crystal; case; functional; remark; result
amorphous HfO2 with 6.7 OH per nm²; "reaction [C6H4FN]H* + Hf(NMe2)4 → [C6H4FN]Hf(NMe2)3* + HNMe2 (Hf(NMe2)4 = tetrakis(dimethylamido)hafnium) at a full inhibitor layer of FC6H4NH2 (bound by FC6H4NH2 + OH* → C6H5NF* + H2O; 3.3 per nm²), less one molecule per cell,, 1.19 nm² cell, gas at 10 Pa"; transition-state theory on ωB97M-V//r2SCAN+rVV10; "not checked against measurements; one patch of a glass that a learned potential made; other bonds change too; with estimated vibrations"; "log10 of the site-normalised net rate (s⁻¹) at 150 °C, parallel reactions not considered -2.8; log10 of the site-normalised net rate (s⁻¹) at 250 °C, parallel reactions not considered -3.3; log10 of the site-normalised net rate (s⁻¹) at 350 °C, parallel reactions not considered -3.7"
amorphous SiO2 surface with an OH density of 4.1 nm⁻²; "reaction O-H* + AlMe2(OiPr) → O-AlMe2* + iPrOH (AlMe2(OiPr) = isopropoxodimethylaluminium) at a full inhibitor layer of bis(dimethylamino)dimethylsilane (bound by SiMe2(NMe2)2 + H* → SiC4H12N* + C2H7N; 2.1 per nm²), at a gas pressure of 10 Pa, in a 1.45 nm² simulation cell"; transition-state theory on rev-vdW-DF2//r2SCAN+rVV10; "not checked against measurements; from a constrained structure, not a true saddle; one patch of a glass that a learned potential made; the slab has a lower form; the top may be a constrained point on the way into the layer; with estimated vibrations"; log10 of the site-normalised net rate (s⁻¹) at 350 °C, parallel reactions not considered 0.1